When trigonal Be4Zn2Se5Te (P3m1) (+1% biaxial strain in (0001), no Poisson relaxation) is calculated with DFT-r2SCAN, the calculated E_gap is 2.38 eV.
When rhombohedral Hf2Nb2WC5 (R3m) (+1.6% biaxial strain in (0001), no Poisson relaxation) is calculated with DFT-PBEsol, the calculated E_gap is 0.00 eV.
When orthorhombic SrAg2Sn2 (Pmmn) is calculated with DFT-PBEsol, the calculated E_gap is 0.00 eV.
We ran r2SCAN+D3(BJ) on HgVS2 (Pmc21) (no spin) and found that its calculated E_gap is 0.00 eV.